Calculations on the Ti2Cr(101) surface (I4/mmm) (5.8 Å film) with r2SCAN+rVV10 yield a density of states within about 0.2 eV of the Fermi level of 1.356 states/eV per atom.
With GGA-PBEsol, we obtain for a neutral Y vacancy in YGa2Sb (P4/mmm) (32-atom cell, from the pure elements) a defect formation energy of 2.62 eV.
Calculations on the Mg3YZn3(0001) surface (P63/m) (9.1 Å film) with GGA-PBEsol yield a work function of 3.73 eV.
Calculations on strontium incorporated on the uranium sublattice in cubic Laves phase UAl2 (1 in 8) with HISS (remark: doubtful: the cells may be in different spin or electronic states, so their differences needn't come from the stated change) yield a density of states within about 0.4 eV of the Fermi level of 0.469 states/eV per atom, a spin polarisation near the Fermi level of 6.06 %, a net spin moment of the cell of 19.38 μB and a largest spin moment on one atom of 2.342 μB.
With r²SCAN, we obtain for the (100) surface of Cd2SnGeP4 (I-4) (8.7 Å film) a surface energy of 0.82 J/m².
With GGA-PBEsol, we obtain for Cs2LiMnO4 (Cmc21) a largest spin moment on one atom of 1.443 μB.
With MACE-MPA-0 (machine-learned potential), we obtain for mercury incorporated on the zinc sublattice in K2ZnGe2O6 (C2221) (1 in 4) a substitution energy of 2.71 eV.
With HSE, we obtain for the In5S7(110) surface (C2/m) (3.6 Å film) a density of states within about 0.2 eV of the Fermi level of 0.387 states/eV per atom.
With optPBE-vdW, we obtain for a neutral silver antisite on the zinc site in LaAg3Zn2 (P6/mmm) (36-atom cell) a density of states within about 0.4 eV of the Fermi level of 0.580 states/eV per atom.
Calculations on Rb2CuAgZn2S4 (C2/m) with HLE16 yield a mean electron mass of 0.47 electron masses.
Calculations on a neutral iridium-site vacancy (next to 2 Ir and 10 Ni) in Ir3Ni5 (Cmmm) (32-atom cell, Ni-rich) with GGA-PBEsol yield a defect formation energy of 1.68 eV.
With r2SCAN+rVV10, we obtain for zinc incorporated on the gallium sublattice in Zr2PdNiCu2Ga2 (P-4m2) (1 in 8) a substitution energy of 0.58 eV.
Calculations on HgZn2S2Se (R3m) with MACE-MPA-0 (machine-learned potential) yield a shear modulus (Hill average) of 20.03 GPa, a Young's modulus (Hill average) of 53.46 GPa, an elastic constant C11 of 76.59 GPa, an elastic constant C12 of 38.61 GPa, an elastic constant C13 of 37.21 GPa and an elastic constant C33 of 110.6 GPa.
With HSE, we obtain for the Sr2OTe(110) surface (Cmcm) (4.1 Å film) an electron affinity of 1.83 eV.
With rev-vdW-DF2, we obtain for ordered Al0.5In0.5SiS3 (P312) a bulk modulus of 38 GPa.
Calculations on the AgP3O8(110) surface (C2/m) (12.3 Å film) with LDA yield an ionization potential of 6.55 eV.